Computed values

crystal, symmetry, case, functional, remark, result
Cd2CrAl3O8, "R-3m, rhombohedral", +1.12% shear strain between [11-20] and [0001], HSE06, -, mean nearest-neighbour distance 1.963 Å; smallest first-neighbour distance of chromium 2.008 Å; longest Cr bond length in the first coordination shell 2.016 Å
Ta8W, "I4/mmm, tetragonal", +5.4% shear strain between [100] and [001], r2SCAN, -, mean nearest-neighbour distance 2.771 Å; smallest first-neighbour distance of tantalum 2.755 Å; longest Ta bond length in the first coordination shell 3.334 Å
VS, "I41md, tetragonal", on the lattice of NbS, r2SCAN, -, mean nearest-neighbour distance 2.519 Å; mean distance between the vanadium site and the 6 closest atoms 2.524 Å
V2PSe2, R-3m, on the lattice of Ti2PSe2, rev-vdW-DF2, -, mean nearest-neighbour distance 2.446 Å; mean distance between the vanadium site and the 6 closest atoms 2.467 Å
TaWMo2C4, P3m1, "+2% biaxial strain in the (0001) plane, other dimensions held", r2SCAN, -, mean nearest-neighbour distance 2.225 Å; smallest first-neighbour distance of carbon 2.205 Å; longest C bond length in the first coordination shell 2.295 Å
K2Al3, "I4/mmm, tetragonal", on the lattice of K2In3, r2SCAN, -, mean nearest-neighbour distance 3.102 Å; mean radius of the first coordination shell around the aluminum site 2.813 Å
VTaGe, "I4/mmm, tetragonal", on the lattice of HfTaGe, r2SCAN, -, mean nearest-neighbour distance 2.743 Å; mean distance between the vanadium site and the 5 closest atoms 2.760 Å
Pd9AuSn2, "P-3m1, trigonal", on the lattice of Ni9AuSn2, PBEsol, -, mean nearest-neighbour distance 2.503 Å; mean radius of the first coordination shell around the palladium site 2.619 Å
Y2ZnSi, "P4/mmm, tetragonal", on the lattice of La2ZnSi, PBEsol, -, mean nearest-neighbour distance 3.176 Å; mean distance between the yttrium site and the 14 closest atoms 3.385 Å
V3Re4Si, Pmmm, on the lattice of V3Mn4Si, r2SCAN, -, mean nearest-neighbour distance 2.578 Å; mean radius of the first coordination shell around the rhenium site 2.653 Å
ordered Cd0.5Mg0.375Zn0.125S0.25Te0.75, "Cm, monoclinic", +4.5% shear strain between [010] and [100], r2SCAN, -, mean nearest-neighbour distance 2.669 Å; smallest first-neighbour distance of magnesium 2.606 Å; longest Mg bond length in the first coordination shell 2.826 Å
Ti2VNi3, "R-3m, rhombohedral", "+2% uniaxial strain along [1-100], other dimensions held", r2SCAN, -, mean nearest-neighbour distance 2.496 Å; smallest first-neighbour distance of nickel 2.375 Å; longest Ni bond length in the first coordination shell 2.448 Å
ordered Zr0.5Ti0.5Se2, "P2/m, monoclinic", "-3% biaxial strain in the (001) plane, other dimensions held", r2SCAN+D3(BJ), -, mean nearest-neighbour distance 2.571 Å; smallest first-neighbour distance of zirconium 2.645 Å; longest Zr bond length in the first coordination shell 2.663 Å
Sc3Sn, "Pm-3m, cubic", on the lattice of Ti3Sn, r2SCAN, -, mean nearest-neighbour distance 2.939 Å; mean distance between the scandium site and the 12 closest atoms 2.939 Å
AuIF6, "Immm, orthorhombic", -, PBEsol, doubtful, mean nearest-neighbour distance 2.060 Å
KBe2BO3F2, "R-3c, rhombohedral", +6.75% shear strain between [11-20] and [0001], r2SCAN, -, mean nearest-neighbour distance 1.583 Å; smallest first-neighbour distance of boron 1.368 Å; longest B bond length in the first coordination shell 1.375 Å
Fe3PtPdNi7, "Pmmm, orthorhombic", +5.4% shear strain between [010] and [001], r2SCAN, -, mean nearest-neighbour distance 2.441 Å; smallest first-neighbour distance of palladium 2.587 Å; longest Pd bond length in the first coordination shell 2.736 Å
FeIn, "P6/mmm, hexagonal", spins 120° order, PBEsol, -, mean nearest-neighbour distance 2.631 Å
Fe3Sn, "P63/mmc, hexagonal", "+1% uniaxial strain along [1-100], other dimensions held", PBEsol, -, mean nearest-neighbour distance 2.500 Å; smallest first-neighbour distance of tin 2.680 Å; longest Sn bond length in the first coordination shell 2.721 Å
LaAuZn2Si, Imm2, "+2.4% uniaxial strain along [100], other dimensions held", r2SCAN, -, mean nearest-neighbour distance 2.660 Å; smallest first-neighbour distance of gold 2.537 Å; longest Au bond length in the first coordination shell 2.639 Å
ordered Pd4Ga3Sn0.5Ge0.5, "R3, rhombohedral", "+1% biaxial strain in the (0001) plane, other dimensions held", r2SCAN, -, mean nearest-neighbour distance 2.572 Å; smallest first-neighbour distance of palladium 2.550 Å; longest Pd bond length in the first coordination shell 3.161 Å
hexagonal Li3Sb, "P63/mmc, hexagonal", "+3.6% biaxial strain in the (0001) plane, other dimensions held", PBEsol, -, mean nearest-neighbour distance 2.739 Å; smallest first-neighbour distance of antimony 2.777 Å; longest Sb bond length in the first coordination shell 3.088 Å
Hf2FeCo6, "C2/m, monoclinic", "+3% biaxial strain in the (010) plane, other dimensions held", PBEsol, -, mean nearest-neighbour distance 2.458 Å; smallest first-neighbour distance of iron 2.336 Å; longest Fe bond length in the first coordination shell 2.497 Å
macedonite (PbTiO3), -, +1.5% shear strain between [110] and [001], HSE06, -, mean nearest-neighbour distance 1.962 Å; smallest first-neighbour distance of oxygen 1.716 Å; longest O bond length in the first coordination shell 1.981 Å